Simulation summary

formula & space group & case & method & remark & result \\
\hline
CHOH on Al/Rh-terminated RhAl(110) & - & - & rev-vdW-DF2 & - & adsorbate net charge from Bader charge analysis 0.01 e; ΔΦ upon adsorption (1 adsorbate per 1.01 nm²) -0.21 eV; highest harmonic vibrational frequency of the adsorbate 3132 cm^-1 \\
monoclinic HfO2 & P21/c & Ru_i, net spin 1 μB at charge +3 and 2 μB at charge +2 & DD-r²SCAN + one-dimensional multiphonon theory with HSE06 coupling & a lower electronic state was found; the spin is unsure; the host also self-traps holes; the repulsion is overstated; depends on where the coupling is taken; such values missed their lab check badly, and real capture can be far faster & hole trapping cross-section at 300 K, direct multiphonon mechanism, trap charge +2 before capture 1.3e-22 cm² \\